Computed values

r2SCAN gives a neutral missing carbon atom in AlCNbZr (P6̄m2) (32-atom supercell, referenced to the pure elements) a defect formation enthalpy ΔHf of 3.37 eV.